compound  space group  theory  result
tetragonal Fe₅Li  P4/mmm  HSE06 hybrid DFT  ΔE_f 0.1 eV per atom
tetragonal LaRu₂ScSn₂  P4mm  r2SCAN meta-GGA  volume 23 Å³/atom